Calculated properties

a film of Mg3Sb2(10-11) on Pr2O2Te(103) was studied in r2SCAN+rVV10 with HSE06 band edges (remark: 4f levels left out), where its Ev(film) - Ev(substrate) equals 1.29 eV and its Ec(film) - Ec(substrate) equals -0.44 eV. a film of monoclinic Al2O3(100) on Ba2TiO4(010) was studied in r2SCAN+rVV10 with HSE06 band edges, where its Ev(film) - Ev(substrate) equals -1.44 eV and its Ec(film) - Ec(substrate) equals -0.56 eV. a film of CsAu(110) on MoSe2(0001) was studied in r2SCAN+rVV10 with HSE06 band edges, where its Ev(film) - Ev(substrate) equals 1.10 eV and its Ec(film) - Ec(substrate) equals 0.77 eV. a film of InNbO4(110) on In2O3(110) was studied in r2SCAN+rVV10 with HSE06 band edges, where its Ev(film) - Ev(substrate) equals -0.14 eV and its Ec(film) - Ec(substrate) equals 2.12 eV.